DFT results

Within r2SCAN, Li3Np2ZrS6 (C2/m) is found to have a magnitude of m_s(Np) with SOC of 3.47 μ_B and a magnitude of m_s(Zr) with SOC of 0.35 μ_B.

Within r²SCAN+rVV10, rhombohedral Rb3La3CeS8 (R-3m) is found to have a V/N of 31.9 A^3/atom.

Within r2SCAN, tetragonal TbNi2Ge2 (I4/mmm) is found to have a Tb 5d orbital occupancy per atom of 2.2, an occupied Tb 5d band center relative to the Fermi level of -2.80 eV, a Ni 3d orbital occupancy per atom of 8.9, an occupied Ni 3d band center relative to the Fermi level of -2.07 eV, a Ge 4s orbital occupancy per atom of 1.4 and an occupied Ge 4s band center relative to the Fermi level of -9.39 eV.

CsK2AlAs2 (Ibam) was studied in r²SCAN+rVV10 shifted to the HSE06 gap, where its long-wavelength refractive index equals 2.54, its high-frequency dielectric constant equals 6.44, its 589 nm refractive index equals 3.00, its long-wavelength refractive-index anisotropy equals 0.127, its birefringence at 589 nm equals 0.135 and its direct absorption onset at α = 1 μm⁻¹ equals 1.52 eV.

CaRu4As12 (Im-3) was studied in r2SCAN, where its Fermi-level DOS projected onto Ca 3d orbitals (per eV per Ca atom) equals 0.096, its Fermi-level DOS projected onto Ru 4d orbitals (per eV per Ru atom) equals 0.64, its Fermi-level DOS projected onto As 4s orbitals (per eV per As atom) equals 0.003 and its Fermi-level DOS projected onto As 4p orbitals (per eV per As atom) equals 0.21.

La4SnGeO (Cmcm) was studied in r2SCAN, where its mean net atomic charge of La from Bader analysis equals 1.36 e, its mean net atomic charge of Sn from Bader analysis equals -2.01 e, its mean net atomic charge of Ge from Bader analysis equals -1.99 e and its mean net atomic charge of O from Bader analysis equals -1.43 e.

monoclinic MgHf4S8 (C2/m) was studied in r2SCAN, where its formation energy per atom equals -1.76 eV/atom.

tetragonal Nb2Ir2GaBi (I-42d) was studied in r2SCAN, where its energy above the ground-state hull equals 30 meV/atom, its cohesive energy equals 5.86 eV/atom, its mass density equals 12.02 g/cm3 and its E_form (SOC) equals -0.453 eV/atom.